Relaxed structures from a DFT study of interstitial H at the In core of the 90° Shockley partial in InP (F-43m)

They can include metastable forms and reference structures, such as a clean host or a free molecule. Learned potentials proposed many of the starting structures, and made any amorphous part.

The defect in the dipole's cell (HIn288P288, charge +3), relaxed in r2SCAN:
577
Lattice="20.4103 -20.5032 0.021 22.9027 20.5032 -0.0398 0 0 16.707" pbc="T T T"
P 11.418 -10.677 0.014
P 25.874 -10.647 0.004
In 21.086 -9.821 0.004
In 28.279 -9.815 0.005
P 21.137 -7.262 0.008
P 28.304 -7.265 0.009
In 16.335 -6.405 0.004
In 23.545 -6.396 0.007
In 30.702 -6.425 0.028
P 30.781 -3.862 0.012
P 37.692 -3.928 -0.003
P 16.48 -3.846 0.007
P 23.693 -3.837 0.004
In 18.932 -2.99 0.011
In 26.101 -2.959 -0.003
P 19.335 -0.452 0.031
In 21.753 0.44 -0.003
P 36.879 2.934 -0.012
P 22.068 2.986 0.002
P 15.011 3.103 -0.002
In 17.396 3.906 0.006
In 24.489 3.861 -0.006
P 17.442 6.444 0.013
P 24.597 6.415 -0.003
P 31.883 6.354 0.035
In 34.306 7.24 -0.013
In 19.838 7.282 0.001
In 27.019 7.256 -0.001
P 12.652 9.81 -0.008
P 19.839 9.831 0.006
P 27.051 9.818 -0.009
In 15.05 10.641 0.037
In 22.236 10.686 -0.01
In 29.47 10.664 0.001
P 22.176 13.243 -0.019
P 29.437 13.232 -0.027
In 17.393 14.029 -0.003
In 24.578 14.087 -0.03
In 31.867 3.774 0.111
P 15.006 13.184 0.092
In 14.583 0.594 0.226
In 33.184 -3.085 0.29
P 33.934 -0.614 0.899
In 12.056 0.652 1.436
P 36.007 -0.63 1.737
In 12.667 -6.301 2.044
P 12.735 -3.698 1.963
P 7.135 -0.464 2.032
P 30.049 -0.499 2.007
In 4.666 0.433 2.036
In 25.384 0.444 1.998
In 40.845 0.447 2.03
P 11.456 3.076 1.991
In 6.744 3.919 2.005
In 23.22 17.505 2.037
P 22.849 20.055 2.03
P 17.625 -17.509 2.081
In 20.028 -16.645 2.084
P 19.911 -14.094 2.087
P 27.089 -14.053 2.074
In 15.026 -13.271 2.093
In 22.309 -13.233 2.086
P 15.036 -10.689 2.092
P 22.285 -10.681 2.089
P 29.453 -10.679 2.092
In 31.862 -9.886 2.095
In 10.215 -9.787 2.106
In 17.462 -9.829 2.095
In 24.68 -9.812 2.092
P 31.844 -7.354 2.098
P 17.517 -7.261 2.104
P 24.72 -7.262 2.092
P 10.232 -7.192 2.086
In 19.945 -6.409 2.098
In 27.12 -6.418 2.091
P 27.226 -3.863 2.081
P 5.201 -3.849 2.085
P 20.098 -3.848 2.108
In 36.513 -3.142 2.101
In 7.628 -3.019 2.1
In 15.279 -2.954 2.075
In 22.525 -2.97 2.089
In 29.622 -3.038 2.097
P 22.938 -0.43 2.071
In 18.245 0.431 2.146
P 4.396 2.983 2.054
P 18.498 2.981 2.1
P 25.707 2.989 2.068
In 35.542 3.716 2.075
In 28.164 3.819 2.074
In 20.902 3.853 2.094
In 13.823 3.988 2.05
P 35.508 6.313 2.063
P 21.001 6.407 2.092
P 28.242 6.386 2.081
P 13.85 6.505 2.09
In 30.676 7.227 2.128
In 9.073 7.292 2.05
In 16.263 7.283 2.102
In 23.404 7.273 2.087
P 16.249 9.82 2.121
P 23.431 9.831 2.082
P 30.705 9.811 2.09
In 18.643 10.668 2.097
In 25.841 10.679 2.077
P 18.586 13.218 2.095
P 25.8 13.243 2.063
In 20.971 14.084 2.073
In 28.213 14.087 2.063
P 20.837 16.64 2.051
In 34.226 -6.533 2.227
P 15.845 -0.451 2.179
P 33.034 2.881 2.248
P 34.164 -3.997 2.412
In 32.352 0.414 2.65
P 12.056 -0.354 3.927
P 39.562 -0.441 4.043
In 28.828 0.426 4.04
In 37.078 0.426 3.983
In 11.589 -2.898 4.114
P 3.56 -0.456 4.144
P 26.442 -0.441 4.135
In 1.135 0.435 4.137
In 7.823 0.672 4.125
P 14.903 2.989 4.136
P 36.85 2.969 4.144
P 7.934 3.149 4.139
In 39.285 3.839 4.122
In 10.36 3.928 4.097
P 10.266 6.459 4.141
P 29.497 13.292 4.147
P 24.438 16.642 4.13
In 19.636 17.524 4.127
P 21.234 -17.52 4.169
In 23.619 -16.646 4.168
P 16.275 -14.105 4.174
P 23.506 -14.101 4.174
In 18.691 -13.246 4.173
In 25.889 -13.23 4.17
P 11.421 -10.688 4.188
P 18.676 -10.688 4.177
P 25.855 -10.689 4.178
In 28.251 -9.86 4.178
In 13.832 -9.779 4.169
In 21.087 -9.83 4.177
P 21.14 -7.273 4.18
P 28.249 -7.325 4.182
P 13.862 -7.187 4.153
In 30.661 -6.586 4.193
In 16.315 -6.377 4.189
In 23.545 -6.402 4.178
In 9.019 -6.303 4.177
P 30.64 -4.066 4.17
P 37.703 -3.904 4.202
P 16.43 -3.81 4.203
P 23.686 -3.848 4.174
P 9.046 -3.682 4.161
In 3.933 -3.011 4.166
In 18.904 -2.973 4.189
In 26.092 -2.987 4.167
In 14.607 0.432 4.208
In 21.783 0.436 4.186
P 29.357 2.944 4.184
P 22.083 2.984 4.174
In 17.318 3.838 4.178
In 24.505 3.853 4.16
P 31.879 6.346 4.24
P 17.407 6.393 4.19
P 24.612 6.414 4.167
In 34.308 7.225 4.158
In 12.661 7.308 4.178
In 19.809 7.251 4.179
In 27.033 7.269 4.166
P 12.64 9.837 4.183
P 19.828 9.806 4.18
P 27.074 9.839 4.161
In 15.055 10.623 4.217
In 22.225 10.673 4.171
In 29.495 10.705 4.169
P 22.173 13.231 4.161
In 17.394 14.045 4.189
In 24.573 14.082 4.15
P 19.342 -0.439 4.253
In 31.85 3.766 4.331
P 15.025 13.158 4.268
In 32.925 -3.122 4.492
P 32.25 -0.635 5.129
P 30.172 -0.632 5.951
P 36.121 -0.502 6.13
In 40.809 0.434 6.129
In 11.39 0.644 6.12
P 5.211 -3.848 6.246
In 29.582 -3.124 6.243
In 7.636 -3.007 6.225
P 7.145 -0.448 6.245
In 4.68 0.439 6.237
P 4.404 2.987 6.234
P 11.464 3.133 6.245
In 28.129 3.849 6.245
P 35.556 6.401 6.249
In 9.076 7.296 6.233
In 25.846 10.675 6.249
P 25.804 13.24 6.237
In 20.972 14.092 6.245
In 28.218 14.086 6.232
P 20.834 16.651 6.219
In 23.219 17.514 6.215
P 22.845 20.064 6.163
P 17.603 -17.517 6.251
In 20.014 -16.656 6.253
P 19.901 -14.102 6.263
P 27.092 -14.046 6.267
In 15.069 -13.226 6.263
In 22.302 -13.242 6.263
P 15.052 -10.657 6.254
P 22.277 -10.689 6.268
P 29.456 -10.672 6.267
In 31.859 -9.861 6.297
In 10.216 -9.793 6.275
In 17.478 -9.82 6.264
In 24.672 -9.822 6.264
P 17.531 -7.259 6.261
P 24.707 -7.273 6.269
P 31.845 -7.328 6.305
P 10.23 -7.198 6.268
In 19.956 -6.408 6.267
In 27.109 -6.446 6.273
In 12.668 -6.325 6.261
P 20.106 -3.853 6.264
P 27.189 -3.896 6.268
P 12.735 -3.724 6.264
In 22.531 -2.978 6.264
In 36.506 -3.048 6.274
In 15.249 -2.921 6.306
P 22.946 -0.44 6.268
In 18.093 0.439 6.312
In 25.356 0.458 6.25
P 18.479 2.978 6.267
P 25.688 3.001 6.258
In 20.895 3.843 6.257
In 35.637 3.84 6.274
In 6.751 3.927 6.272
In 13.899 3.928 6.258
P 21 6.401 6.265
P 28.231 6.409 6.262
P 13.846 6.459 6.257
In 16.255 7.272 6.282
In 23.406 7.265 6.254
In 30.662 7.253 6.304
P 16.247 9.811 6.305
P 23.434 9.826 6.256
P 30.699 9.829 6.265
In 18.643 10.656 6.269
P 18.594 13.204 6.267
In 34.238 -6.522 6.372
P 15.598 -0.37 6.41
P 33.219 2.938 6.429
P 34.19 -3.982 6.487
In 33.842 0.463 6.82
P 10.558 -0.494 8.197
In 29.126 0.434 8.194
In 37.359 0.403 8.161
P 21.226 -17.521 8.337
In 23.61 -16.647 8.342
P 23.513 -14.095 8.347
In 25.887 -13.188 8.346
P 13.893 -7.232 8.328
P 8.861 -3.837 8.349
P 16.484 -3.845 8.346
In 3.962 -3.006 8.344
In 11.297 -2.999 8.284
In 26.101 -2.958 8.349
P 3.559 -0.455 8.326
P 19.346 -0.451 8.341
P 39.748 -0.455 8.264
P 26.637 -0.432 8.266
In 1.111 0.431 8.303
In 21.76 0.442 8.331
P 36.88 2.934 8.34
P 7.952 3.042 8.33
P 22.071 2.988 8.348
P 29.391 2.974 8.312
In 24.491 3.863 8.344
In 39.29 3.853 8.315
P 24.599 6.418 8.349
P 10.266 6.49 8.326
In 34.306 7.24 8.342
P 27.052 9.821 8.344
In 22.241 10.692 8.344
P 29.438 13.236 8.33
P 22.183 13.25 8.335
In 24.586 14.095 8.326
P 24.456 16.655 8.302
In 19.638 17.493 8.315
P 16.279 -14.092 8.355
In 18.695 -13.237 8.355
P 11.418 -10.676 8.37
P 18.674 -10.677 8.357
P 25.875 -10.647 8.351
In 13.841 -9.809 8.35
In 21.086 -9.821 8.356
In 28.279 -9.812 8.354
P 21.137 -7.262 8.361
P 28.304 -7.263 8.361
In 8.95 -6.408 8.359
In 16.336 -6.404 8.351
In 23.545 -6.396 8.359
In 30.703 -6.424 8.382
P 30.781 -3.861 8.366
P 37.693 -3.926 8.35
P 23.693 -3.837 8.356
In 18.935 -2.988 8.356
In 8.206 0.508 8.362
P 15.022 3.111 8.364
In 17.405 3.913 8.367
In 10.304 3.971 8.355
P 31.883 6.354 8.389
P 17.447 6.451 8.369
In 12.676 7.286 8.351
In 19.843 7.288 8.356
In 27.02 7.258 8.352
P 12.654 9.815 8.351
P 19.844 9.836 8.36
In 15.052 10.644 8.394
In 29.471 10.666 8.355
P 15.008 13.186 8.446
In 17.395 14.031 8.351
In 31.866 3.775 8.465
In 33.184 -3.084 8.643
In 14.568 0.604 8.581
P 33.932 -0.614 9.253
In 12.097 0.614 9.912
P 36.007 -0.629 10.089
P 12.767 -3.736 10.307
In 25.382 0.445 10.349
P 17.628 -17.508 10.431
In 20.032 -16.645 10.431
P 19.913 -14.094 10.437
P 27.081 -14.039 10.424
In 15.028 -13.27 10.446
In 22.312 -13.234 10.436
P 15.036 -10.689 10.444
P 22.285 -10.681 10.44
P 29.45 -10.664 10.444
In 17.462 -9.827 10.447
In 24.681 -9.812 10.442
P 24.72 -7.262 10.444
P 10.234 -7.19 10.447
In 27.119 -6.416 10.443
In 12.677 -6.328 10.393
P 27.225 -3.861 10.435
P 5.215 -3.836 10.447
In 22.524 -2.967 10.44
In 15.301 -2.945 10.421
P 30.046 -0.497 10.362
P 22.935 -0.427 10.416
In 4.706 0.436 10.418
In 40.855 0.448 10.37
P 4.382 2.982 10.409
P 11.456 3.049 10.395
P 25.707 2.99 10.419
In 35.543 3.715 10.428
In 28.164 3.82 10.427
In 6.722 3.933 10.383
In 20.916 3.859 10.446
In 13.822 3.972 10.424
P 35.508 6.313 10.417
P 21.009 6.413 10.445
P 28.242 6.387 10.434
In 9.062 7.31 10.41
In 23.411 7.278 10.441
P 23.436 9.837 10.436
P 30.705 9.812 10.443
In 25.846 10.686 10.432
P 18.587 13.219 10.448
P 25.807 13.25 10.419
In 20.973 14.086 10.426
In 28.22 14.1 10.422
P 20.839 16.643 10.403
In 23.223 17.508 10.389
P 22.862 20.058 10.357
In 31.862 -9.882 10.453
In 10.214 -9.785 10.463
P 31.845 -7.35 10.453
P 17.516 -7.257 10.455
In 19.945 -6.405 10.45
P 20.096 -3.843 10.457
In 36.514 -3.141 10.454
In 7.637 -2.973 10.467
In 29.621 -3.037 10.45
P 15.925 -0.453 10.474
P 7.157 -0.423 10.464
In 18.302 0.433 10.469
P 18.52 2.986 10.452
P 13.853 6.493 10.453
In 30.676 7.228 10.482
In 16.264 7.281 10.459
P 16.25 9.819 10.476
In 18.644 10.669 10.451
In 34.226 -6.531 10.581
P 33.034 2.881 10.602
P 34.165 -3.995 10.766
In 32.35 0.414 11.004
P 12.385 -0.46 12.262
In 37.083 0.427 12.334
P 39.567 -0.439 12.386
In 28.824 0.426 12.395
P 21.221 -17.52 12.521
In 23.605 -16.645 12.522
P 16.276 -14.103 12.528
P 23.501 -14.099 12.526
In 18.693 -13.245 12.525
In 25.884 -13.225 12.525
P 11.422 -10.69 12.542
P 18.677 -10.686 12.53
P 25.851 -10.683 12.531
In 28.246 -9.852 12.532
In 13.835 -9.783 12.526
In 21.088 -9.828 12.53
P 21.138 -7.27 12.533
P 28.247 -7.318 12.535
P 13.865 -7.194 12.512
In 30.66 -6.583 12.547
In 16.316 -6.376 12.541
In 23.544 -6.401 12.532
In 9.025 -6.272 12.535
P 30.639 -4.064 12.523
P 23.683 -3.846 12.528
P 9.063 -3.647 12.526
In 3.926 -3.005 12.52
In 18.908 -2.969 12.543
In 26.09 -2.985 12.522
In 11.638 -2.926 12.458
P 3.527 -0.457 12.484
P 26.436 -0.439 12.49
In 1.116 0.435 12.479
In 21.795 0.438 12.54
P 29.355 2.944 12.538
P 14.941 2.976 12.489
P 22.091 2.987 12.529
P 36.852 2.969 12.496
P 7.879 3.165 12.5
In 17.337 3.844 12.53
In 39.288 3.84 12.473
In 10.291 3.948 12.466
In 24.511 3.855 12.514
P 17.416 6.397 12.544
P 24.617 6.417 12.521
P 10.259 6.479 12.49
In 34.309 7.224 12.512
In 12.659 7.305 12.535
In 19.815 7.255 12.533
In 27.037 7.272 12.519
P 12.642 9.836 12.537
P 19.83 9.808 12.534
P 27.079 9.843 12.515
In 22.226 10.674 12.524
In 29.5 10.713 12.523
P 22.172 13.232 12.514
P 29.506 13.301 12.503
In 17.394 14.046 12.542
In 24.572 14.082 12.504
P 24.432 16.641 12.483
In 19.636 17.525 12.479
P 37.703 -3.903 12.555
P 16.436 -3.807 12.556
P 19.357 -0.436 12.604
In 14.79 0.407 12.561
In 7.971 0.661 12.599
P 31.879 6.345 12.593
In 15.055 10.623 12.571
P 15.026 13.158 12.622
In 31.849 3.766 12.685
In 32.925 -3.12 12.845
H 9.704 0.388 13.079
P 32.249 -0.633 13.482
In 11.231 0.609 14.218
P 30.17 -0.631 14.305
P 36.125 -0.501 14.482
In 40.8 0.433 14.481
P 22.831 20.063 14.512
P 17.598 -17.518 14.606
In 20.008 -16.655 14.608
P 19.899 -14.101 14.618
P 27.078 -14.036 14.626
In 15.07 -13.225 14.618
In 22.301 -13.241 14.617
P 15.052 -10.656 14.613
P 22.276 -10.688 14.622
P 29.451 -10.664 14.62
In 31.857 -9.86 14.648
In 10.216 -9.79 14.627
In 17.479 -9.817 14.618
In 24.672 -9.822 14.62
P 17.529 -7.256 14.617
P 24.706 -7.272 14.624
P 10.232 -7.196 14.618
In 19.954 -6.405 14.622
In 27.108 -6.445 14.629
In 12.672 -6.328 14.621
P 5.198 -3.859 14.595
P 27.188 -3.895 14.622
P 20.103 -3.849 14.622
P 12.746 -3.733 14.632
In 29.582 -3.123 14.597
In 7.609 -2.969 14.58
In 22.529 -2.976 14.621
In 36.506 -3.047 14.627
P 6.966 -0.459 14.617
P 22.938 -0.437 14.633
In 4.585 0.439 14.606
In 25.351 0.458 14.609
P 4.373 2.991 14.594
P 18.492 2.978 14.623
P 25.688 3.001 14.614
P 11.448 3.094 14.555
In 20.903 3.844 14.612
In 28.129 3.849 14.6
In 35.639 3.84 14.627
In 6.718 3.937 14.615
In 13.869 3.89 14.588
P 13.844 6.43 14.603
P 21.003 6.401 14.619
P 28.231 6.409 14.616
P 35.558 6.4 14.602
In 9.063 7.305 14.58
In 16.246 7.261 14.632
In 23.408 7.264 14.608
P 23.433 9.824 14.609
P 30.7 9.829 14.618
In 18.639 10.651 14.622
In 25.844 10.671 14.602
P 18.591 13.2 14.62
P 25.799 13.234 14.589
In 20.968 14.089 14.598
In 28.211 14.081 14.583
P 20.828 16.648 14.572
In 23.211 17.512 14.566
P 31.845 -7.327 14.658
In 34.238 -6.522 14.725
In 15.258 -2.927 14.665
In 18.139 0.436 14.684
In 30.663 7.253 14.657
P 16.243 9.803 14.657
P 34.19 -3.981 14.84
P 15.667 -0.387 14.798
P 33.22 2.938 14.782
In 33.845 0.463 15.172
P 10.545 -0.466 16.416
In 29.126 0.434 16.548
In 37.36 0.402 16.517
In 11.28 -2.959 16.619
P 39.749 -0.455 16.622
P 26.637 -0.433 16.621
In 8.179 0.48 16.623
In 10.288 3.962 16.645
P 21.214 -17.52 16.698
In 23.598 -16.642 16.7
P 16.279 -14.093 16.711
P 23.508 -14.091 16.706
In 18.695 -13.237 16.709
In 25.885 -13.187 16.706
P 18.674 -10.677 16.711
In 13.84 -9.804 16.709
P 13.889 -7.226 16.695
In 8.948 -6.405 16.705
P 8.855 -3.836 16.685
In 3.946 -3.015 16.688
P 3.485 -0.472 16.694
In 1.062 0.429 16.671
P 7.942 3.024 16.655
P 29.391 2.974 16.666
In 39.288 3.852 16.671
P 10.261 6.483 16.662
In 12.672 7.279 16.687
P 24.442 16.646 16.655
In 19.636 17.492 16.669
